First-principles data

five-coordinate site of ScF₃(100), reaction Sc* + 3 F* + N2H4(g) → Sc vacancy + ScF3(N2H4)(g) at a top Sc atom (originally bonded to 5 F), surface area of 1.62 nm² per cell by ωB97M-V//r2SCAN+rVV10 (remark: not checked against measurements; includes a rearrangement of the surface; the vacancy's form may be peculiar to r2SCAN+rVV10) => overall ΔE per removed atom 3.94 eV
HfF₄(100) with an extra HfF₄ formula unit, reaction Hf* + 4 F* + 2 CH3OH(g) → HfF2(OCH3)2(g) + 2 HF(g) at the added Hf atom (originally bonded to 6 F), surface area of 1.52 nm² per cell by r2SCAN+rVV10 (remark: this method missed its lab check on which materials etch) => overall ΔE per removed atom 2.92 eV
(101̄0) LaCl₃ surface, reaction La* + 3 Cl* + CH3SH(g) → La vacancy + LaCl2(SCH3)(g) + HCl(g) at a top La atom (originally bonded to 8 Cl), surface area of 1.96 nm² per cell by HSE06-D3(BJ)//r2SCAN+rVV10 (remark: r2SCAN+rVV10 missed its lab check on which materials etch) => overall ΔE per removed atom 5.94 eV